formula & symmetry & functional & result \\
\hline
monoclinic Ti$_{8}$IrSi$_{2}$ & C2/m, #12 & r2SCAN meta-GGA & mean Ti Bader volume 12.4 Å3; mean Ir Bader volume 28.7 Å3; mean Si Bader volume 23.7 Å3 \\
tetragonal Sr$_{2}$PdIn$_{2}$Sn$_{4}$ & I4/mmm, #139 & r2SCAN meta-GGA & mean Sr Bader volume 20.4 Å3; mean Pd Bader volume 22.1 Å3; mean In Bader volume 27.4 Å3; mean Sn Bader volume 31.9 Å3 \\
GaTaO4 & Pna21 & r2SCAN meta-GGA & mean Ga Bader volume 7.1 Å3; mean Ta Bader volume 9.0 Å3; mean O Bader volume 12.0 Å3 \\
monoclinic Sc$_{2}$SnGe & P2$_{1}$/m, #11 & r2SCAN meta-GGA & mean Sc Bader volume 12.6 Å3; mean Sn Bader volume 32.2 Å3; mean Ge Bader volume 28.3 Å3 \\
Mg3Ga & Pm-3m & r2SCAN meta-GGA & mean Mg Bader volume 9.8 Å3; mean Ga Bader volume 50.9 Å3 \\
cubic Ba$_{3}$Ta$_{4}$O$_{12}$ & Im$\bar{3}$m, #229 & r2SCAN meta-GGA & mean Ba Bader volume 20.5 Å3; mean Ta Bader volume 9.6 Å3; mean O Bader volume 13.4 Å3 \\
tetragonal MgZrMn$_{2}$Ge$_{2}$ & P4mm, #99 & r2SCAN meta-GGA & mean Mg Bader volume 6.2 Å3; mean Zr Bader volume 16.1 Å3; mean Mn Bader volume 14.0 Å3; mean Ge Bader volume 26.7 Å3 \\
monoclinic CaLa$_{2}$YAs$_{4}$ & P2/m, #10 & r2SCAN+rVV10 & mean Ca Bader volume 14.1 Å3; mean La Bader volume 22.6 Å3; mean Y Bader volume 16.3 Å3; mean As Bader volume 36.0 Å3 \\
trigonal Ba$_{2}$Sr$_{3}$In$_{4}$ & P$\bar{3}$m1, #164 & r2SCAN meta-GGA & mean Ba Bader volume 33.0 Å3; mean Sr Bader volume 24.7 Å3; mean In Bader volume 50.9 Å3 \\
orthorhombic CaZn$_{2}$WN$_{4}$ & Pmn2$_{1}$, #31 & r2SCAN meta-GGA & mean Ca Bader volume 12.6 Å3; mean Zn Bader volume 11.2 Å3; mean W Bader volume 12.0 Å3; mean N Bader volume 15.2 Å3 \\
hexagonal TaNi$_{6}$Cu & P$\bar{6}$m2, #187 & r2SCAN meta-GGA & mean Ta Bader volume 12.4 Å3; mean Ni Bader volume 11.3 Å3; mean Cu Bader volume 10.7 Å3 \\
Nb2Co5GaB2 & P4/mbm & r2SCAN meta-GGA & mean Nb Bader volume 12.7 Å3; mean Co Bader volume 11.2 Å3; mean Ga Bader volume 12.4 Å3; mean B Bader volume 7.9 Å3 \\